Simulation summary

Si5Se6 (F-43m); r2SCAN; theoretical E_g^dir: 1.57 eV
CaAl3 (P63/mmc, #194), (10-10) facet; r2SCAN; electron work function: 3.4 eV
Cr5O12 (P213, #198); r2SCAN+U; net spin moment: 0.0 μB per atom
CuBeSe2 (I-42d); r2SCAN; mean atomic volume: 19 Å3/atom
TiIrPt6BeSi (I4mm, #107), (118) facet; r2SCAN; surface energy: 2.1 J m-2
Nb8V2Tc4O7 (P4/mmm, #123); r2SCAN; maximum local magnetic moment: 1.28 μB; saturation magnetization: 0.00 T; Fermi-level spin polarization magnitude: 0.00 %; energy of the lowest non-ferromagnetic order relative to the ferromagnetic state: -123 meV per magnetic atom
AlBO3 (P21/c, #14); r2SCANh; E_form: -2.9 eV per atom
Fe7Co (Im-3m, #229); r2SCAN; second-highest principal plasma energy divided by the highest: 1; planar-surface α_s: 39 %; visible light transmittance of a film 10 nm thick: 24 %; plasmonic quality factor −ε_1/ε_2 at 633 nm: 0.04; 633 nm reflectivity: 53 %; reflectivity difference ΔR between polarisations at λ = 633 nm: 0 points
Ir2CoGa (I4/mmm, #139), NSP calculation; r2SCAN; mean atomic volume: 13 Å3/atom
PbU2O2 (I4/mmm); Meep, on r2SCAN; wire-grid polarizer extinction ratio at 365 nm: 15.3 dB; wire-grid transmittance T at λ = 365 nm: 64 %
Lu4C3 (I-43d, #220), (211) facet; r2SCAN (remark: may be polar); surface energy: 1.8 J m-2
Cu2TiO3 (Pmmn, #59); PBEsol, harmonic; lowest Γ-point optical phonon frequency (PBEsol, negative if imaginary): -94 cm⁻¹; PBEsol wavenumber of the highest mode at q = 0 with no LO-TO correction: 685 cm⁻¹; lowest cell-doubling zone-boundary phonon frequency from PBEsol (imaginary frequencies given as negative): -80 cm⁻¹; most negative phonon frequency (PBEsol, 0 if no imaginary modes): -94 cm⁻¹; maximum lattice vibrational frequency at the PBEsol level: 686 cm⁻¹